Simulation summary

DD-r²SCAN predicts that an indium–hydrogen defect pair (In_Hf–H_i) in monoclinic HfO2 (net magnetization 1 μB (q = +1), 0 μB (q = 0)) (remark: the host also self-traps holes; such values missed their lab check) has a vertical optical ionization energy, hole to the valence band, initial charge state +1 of 2.39 eV.